DFT results

Task: estimate the HSE06 ΔSCF on r2SCAN+rVV10 geometries result for a Hf atom (in Cl3Hf; bonded to 3 Cl, and to 3 O of the surface) of the adsorbed product of the step O-H* + HfCl4 → O-HfCl3* + HCl on ZrO2(-111) (monoclinic, hydroxylated, bridging OH at 4.5 nm⁻²) (at a coverage of 0.75/nm²) (remark: its lab check passed, but had no case like this; its calibration, in a metal, may not carry over; the product may have lower forms; less sure for a transition metal in a compound).
Answer: core-level Hf 4f7/2 binding energy (from the vacuum level of the adsorbate-free surface, calibrated to one measured line) 21.38 eV

Task: estimate the DFT-r2SCAN result for an O atom (of a hydroxyl; neighbours In at 2.11 Å (which has 5 O), In at 2.25 Å (6 O); H at 0.980 Å; 0.98 Å from the defect) at interstitial H (charge -1; as a hydroxyl; nearest metals In at 2.5 Å, Zn at 2.7 Å, In at 2.8 Å, In at 2.8 Å and In at 3.1 Å) in amorphous In-Ga-Zn oxide (In:Ga:Zn = 2:1:3) (remark: not checked against measurements; a learned potential made the glass; it may ionize in a larger cell; metals trap two of the electrons, and in HSE06 such forms are almost never as stable as charge +1; includes a lasting rearrangement of the glass; without the cell's charged background, about 0.2 eV higher per unit of positive charge; with the core hole its sign may differ).
Answer: initial-state O 1s binding-energy shift (relative to its element's mean in the defect-free film) 0.37 eV and initial-state O 1s binding-energy shift (relative to the same atom without the defect) 0.50 eV

Q: What does DFT (LDA) give for polar o-HfO2 with 6.25% of the cations replaced by Gd and 1.56% of the O sites left vacant as compensation ((001)-oriented film at 0% biaxial strain, single Hf30Gd2O63 special quasirandom structure) (remark: not checked against measurements)?
A: The lattice constant a is 5.199 Å, the lattice constant b is 4.996 Å and the lattice constant c is 5.029 Å.

Q: What does r2SCAN+rVV10//rev-vdW-DF2 give for *RuCl4 + *AlCl2 → *AlCl3 + *RuCl3 on Al-terminated RuAl(100) (remark: this method puts whole depositions too far uphill; a bond is so stretched that an adsorbate may be little more than its pieces)?
A: The reaction energy (each species adsorbed separately) is -0.63 eV.

Task: estimate the r2SCAN+rVV10 result for AlMe2(OiPr) adsorbed on hydroxylated monoclinic HfO2(-111), with 2.3 terminal OH, 2.3 bridging OH and 2.3 H2O per nm² (coverage 0.76 per nm², intact) (remark: not checked against measurements; counts from the monomer, though the vapour can be largely dimers).
Answer: adsorption energy (negative if bound) -2.34 eV

Q: What does RPBE give for a 2-atom Ag cluster on the bare ZrN(100) surface (unreacted on the surface) (remark: the same calculation in r2SCAN+rVV10 missed its lab check; the program warned about an electronic state)?
A: The energy of the heaped or upright form less the flat-lying form is 0.52 eV.

Task: estimate the rev-vdW-DF2//r2SCAN+rVV10 result for the reaction Hf(NMe2)4 → Hf(NMe2)3* + NMe2* (dissociative adsorption) on bare bixbyite In2O3(111) (1.78 nm² cell) (remark: not checked against measurements).
Answer: adsorption energy before reaction (negative if bound) -2.63 eV

Task: estimate the ωB97M-V//PBE0-D3(BJ) result for gaseous Rh(EtCp)(chd) (chd: 1,3-cyclohexadiene).
Answer: ground-state spin multiplicity 1

Task: estimate the r2SCAN+rVV10 result for the etch step HCl(g) → Cl (on 2 Ni) + H (on 1 Si) (HCl breaking its H-Cl bond) on uncovered (010) face of NiSi in the Pnma axis convention where b is the smallest lattice constant (cell area 1.13 nm²) (remark: the surface is metastable, as it has a lower form).
Answer: Cl-H distance at the transition state (a bond that the reaction breaks) 1.40 Å and lower bound on the transition state's imaginary frequency 70 cm-1

Q: What does DFT (LDA) give for t-phase ZrO2 (space group P42/nmc) with 12.5 cation% Ce (polar-phase (001) in-plane lattice, ε∥ = 0%, this phase in its lowest-energy epitaxial orientation, single quasirandom Zr28Ce4O64 supercell) (remark: not checked against measurements)?
A: The mean optical permittivity is 5.87.

Task: estimate the detailed balance with unit sticking on rev-vdW-DF2 result for HN(CH3)2 adsorbed on N-terminated ε-TaN(10-11) (remark: this method missed its lab check on binding energies).
Answer: log10 of the desorption rate constant in s⁻¹ (200 °C) -2.6, log10 of the desorption rate constant in s⁻¹ (300 °C) 0.8 and log10 of the desorption rate constant in s⁻¹ (400 °C) 3.1

Task: estimate the PBE0-D3(BJ)/SMD//B3LYP-D4 with no outer waters result for the aqueous conversion of [Ga(C2H5O7P2)(OH)(H2O)2]⁻ (trigonal bipyramidal, singlet, ligand bound by 2 phosphoryl O, protonated at alcohol O and phosphoryl O) to [Ga(C2H6O7P2)(OH)2]⁻ (tetrahedral, singlet, ligand bound by 2 phosphoryl O, protonated at alcohol O and phosphoryl O ×2) (balanced by liquid water; ligand, in any protonation state: 1-hydroxyethane-1,1-diphosphonate) (remark: not checked against measurements).
Answer: standard Gibbs energy change at 25 °C -5.4 kJ/mol